{"formula": "N2H4* → 2 NH2* on CH2CHCH2-precovered Mo(321) (2.7 CH2CHCH2/nm²)", "case": "simulation cell of 1.11 nm² in the surface plane", "xc": "r2SCAN+rVV10//rev-vdW-DF2", "remark": "the same calculation in rev-vdW-DF2 missed its lab check on clean surfaces' barriers; the layer rearranges into a higher form than its reference, and a lower one may exist", "activation barrier from the adsorbed reactant [eV]": 0.15}
{"formula": "reaction Rh(C2H4)2(acac)* → Rh(C2H4)2* + acac* on Rh(111) precovered with 10.2 H per nm²", "case": "1.57 nm² cell, acac: acetylacetonate", "xc": "RPBE//rev-vdW-DF2", "remark": "the reactant is unbound in this method, so this means little", "activation barrier from the adsorbed reactant [eV]": 0.43}
{"formula": "reaction Ru(dmbd)(CO)3* → Ru(CH3C(CH)C(CH2)CH3)(CO)3* + H* on Ru(10-15) precovered with 1.2 dmbd per nm²", "case": "1.69 nm² cell, dmbd: 2,3-dimethylbutadiene", "xc": "rev-vdW-DF2", "remark": "this method missed its lab check on clean surfaces' barriers; an adsorbed state may be short-lived", "activation barrier from the adsorbed reactant [eV]": 0.58}
{"formula": "the reaction cyclo[C(CHO)CHCHCHCH]* → cyclo[C(CO)CHCHCHCH]* + H* on Ir(100)", "xc": "RPBE//rev-vdW-DF2", "activation barrier from the adsorbed reactant [eV]": 0.72}